PBE predicts that K2SeBr6 (Fm-3m) has a theoretical band gap of 1.53 eV.
r²SCAN predicts that TlAuSe2 (I-4m2) has a cell volume per atom of 25.9 Å³ per atom.
PBE gives CdSrNa2Sb2 (Pmc21) (remark: doubtful: the gap is so narrow that the bands may be inverted) an average electron effective mass of 0.05 m_e.
PBE+D3(BJ) predicts that LiAlH4 (I41/a) (+2% uniaxial strain along [001], other dimensions held) has a reciprocal of the direction-averaged inverse hole effective mass of 4.479 m_e.
PBE+D3(BJ) gives Zn2NCl (R3m) (+1% biaxial strain in the (0001) plane) a lattice strain perpendicular to the (0001) planes of -0.554 %.
PBEsol predicts that Ru3Pt (P-6m2) (-0.5% biaxial strain in the (0001) plane) has an electronic density of states near the Fermi level (within about 0.2 eV) of 1.039 states/eV per atom, a strain-induced change in total energy of 1.451 meV/atom and a mean biaxial stress (tension positive) of -3.196 GPa.
LDA predicts that MoReS2Se2 (P3m1) has an electronic density of states near the Fermi level (within about 0.2 eV) of 0.453 states/eV per atom.
MACE-MPA-0 (machine-learned potential) predicts that GaAuMn2 (P4/mmm) has a cell volume per atom of 15.2 Å³ per atom.